Calculated properties

With DFT (LDA), we obtain for Br1 I1 O2 Y2 (P4mm) (remark: doubtful) a hole effective mass (harmonic mean over directions) of 0.674 m_e.
Calculations on Ir1 Ta2 Ti3 (R-3m) with vdW-DF3-opt2 yield a volume per atom of 16.4 Å3/atom.
With OFR2, we obtain for Mn1 V4 W1 (F-43m) a magnetization M of 0.29 μB/atom.
With WC, we obtain for Cd1 Cu2 Ru2 Zn3 (Fmmm) (+2% equibiaxial strain in (001)) a density of states N(E) averaged over approximately E_F ± 0.2 eV of 0.461 states/eV per atom.